Calculated properties

[r²SCAN] Ta2CrCo3 in R-3m, no. 166: lattice constant a = 4.806 Å, lattice constant c = 11.37 Å
[optPBE-vdW] Au5Ga2Sn2 in P-1, no. 2: density of states within about 0.4 eV of the Fermi level = 0.363 states/eV per atom
[HSE] Co3PtNi3 in P6_3/m, no. 176, (0001) slab, 6.1 Å thick: magnetic moment = 1.35 μB/atom
[TM] WSiC2 in R3m, no. 160 (remark: doubtful: it includes the strain energy of another functional's geometry): formation energy = 0.21 eV/atom
[rVV10] ordered BiSbS1.5Te1.5 in P2/m, no. 10, 2D sheet, 2 layers thick (remark: doubtful: the gap is so narrow that the bands may be inverted): electron effective mass = 0.13 m_e
[LDA] HfTiTa2Ge2 in I4mm: theoretical band gap = 0.00 eV
[r²SCAN] Co5Pd3 in P3m1, no. 156, (11-20) slab, 3.9 Å thick: magnetic moment = 1.40 μB/atom
[GGA-PBEsol] Y2NBi in P4/nmm, no. 129: density of states within about 0.4 eV of the Fermi level = 0.142 states/eV per atom
[HSE03] GdMn2Si2 in I4/mmm, no. 139, (100) slab, 7.7 Å thick: magnetic moment = 2.93 μB/atom
[PET-OMat-S (machine-learned potential)] Co3Rh2NiAl6 in Immm: transverse speed of sound in a polycrystal = 3.262 km/s, elastic Debye temperature = 469.9 K
[GGA-PBEsol] Ag4Zn3 in I4/mmm, no. 139, (100) slab, 7.6 Å thick: surface energy = 1.22 J/m2
[vdW-DF3-opt2] LiCNS in Pnma, (010) surface, 9.1 Å film (remark: doubtful: it includes the strain energy of another functional's geometry): surface energy = 0.26 J/m2
[HSE] Ca2Cu4ZnGa3 in P-4m2, no. 115, point defect V_Ga^{0} (5-fold site), calculated in a cell of 30 atoms: density of states within about 0.4 eV of the Fermi level = 0.385 states/eV per atom
[HSE] Ca2PdCuP2 in P-6m2 (remark: doubtful): density of states within about 0.4 eV of the Fermi level = 0.178 states/eV per atom
[r²SCAN] CsRbHOCl in Cm, no. 8: lattice constant a = 13.41 Å, lattice constant b = 4.363 Å, lattice constant c = 4.588 Å
[LDA] YB in Cmcm, no. 63, point defect V_Y^{0}, calculated in a cell of 36 atoms: density of states within about 0.4 eV of the Fermi level = 0.664 states/eV per atom
[HSE] AuAl in Cmcm, no. 63, point defect Cd_Al, 1-in-12 replacement: substitution energy = 0.57 eV
[PBEsol+DMFT] FeCoSb4 in P2/m, no. 10, (110) slab, 8.4 Å thick: largest lasting moment of a d shell in the paramagnet = 0.924 μB, largest instantaneous moment of a d shell = 1.904 μB, mass enhancement of the quasiparticles = 1.639
[r²SCAN] KVS2O8 in C2/m, neutral H interstitial, 36-atom cell: largest shift of a host atom = 0.392 Å
[PET-OMat-S (machine-learned potential)] In2V2O7 in C2/m, no. 12: bulk modulus = 119 GPa
[r2SCAN+SOC] Zr4PtSi in P4/mcc, no. 124: volume = 19.9 Å³/atom
[r²SCAN] Au5Sn in R32, Pt substituting for Sn, 12.5% Pt: lattice constant a = 5.104 Å, lattice constant c = 14.55 Å, mean distance from the doped site to its 12 nearest neighbours = 2.906 Å, change in volume per atom = -0.862 %
[HSE] Co2P2O7 in P2_1/c, no. 14, (010) slab, 4.8 Å thick (remark: not the ground state): electron affinity = 3.65 eV
[PBEsol+DMFT] MgZr2Mo in P4/mmm, no. 123, (110) slab, 4.8 Å thick: largest lasting moment of a d shell in the paramagnet = 0.200 μB, largest instantaneous moment of a d shell = 1.783 μB, mass enhancement of the quasiparticles = 1.072